Benchmark for wurtzite CdS (P63mc)

Electron mass. Calculations give 0.121 m_e with PBE+D3(BJ), 0.156 m_e with DFT-r2SCAN, 0.127 m_e with PBE+D4, 0.169 m_e with DFT-HSE06, 0.118 m_e with DFT-PBEsol, 0.18 m_e with mBEEF, 0.12 m_e with vdW-DF-cx, 0.121 m_e with PBE+D3, 0.18 m_e with HSE06 with spin-orbit coupling where it matters, over all directions, 0.17 m_e with r2SCAN+rVV10, 0.123 m_e with DFT-PBE, 0.107 m_e with PBEsol+D3(BJ), 0.251 m_e with mBJ and 0.106 m_e with DFT (LDA). In the lab it is 0.21 m_e (wurtzite, 300 K), 0.2 m_e (at Γ), 0.204 m_e and 0.205 m_e (wurtzite, single crystal, exciton magneto-absorption).

Bulk modulus. Calculations give 60.39 GPa with DFT-r2SCAN, 49.9 GPa with BEEF-vdW, 67.01 GPa with DFT (LDA), 60.49 GPa with r2SCAN+SOC, 67.22 GPa with PBEsol+D3(BJ), 55.1 GPa with rVV10, 57.54 GPa with PBE+D3(BJ), 61.24 GPa with PET-MAD-S 1.6 (machine-learned potential), 62.7 GPa with r2SCAN+D3, 53.53 GPa with DFT-PBE, 51.1 GPa with MACE-MPA-0 (machine-learned potential), 58.32 GPa with SevenNet-l3i5+D3(BJ) (machine-learned potential), 59.9 GPa with PBE0 and 58.62 GPa with PBE+D3. Measurements give 59 GPa.

Formation energy. Calculations give -0.81 eV/atom with DFT-r2SCAN, -0.643 eV/atom with MS2, -0.716 eV/atom with PBEsol+D3, -0.776 eV/atom with DFT-HSE06, -0.832 eV/atom with PET-MAD-S 1.6 (machine-learned potential), -0.685 eV/atom with PET-OMat-S+D3(BJ) (machine-learned potential), -0.76 eV/atom with HSEsol, -0.68 eV/atom with SevenNet-l3i5+D3(BJ) (machine-learned potential), -0.69 eV/atom with PBEsol+D3(BJ), -0.635 eV/atom with PET-OMat (a learned potential that was trained on PBE), at its own relaxed structure and not DFT's, -0.645 eV/atom with DFT-PBE, -0.721 eV/atom with revPBE+D3(BJ), -0.787 eV/atom with PBE0 and -0.649 eV/atom with PET-OMat-S (machine-learned potential). Measurements give -161.9 kJ/mol, or -0.839 eV/atom (formation enthalpy, hexagonal).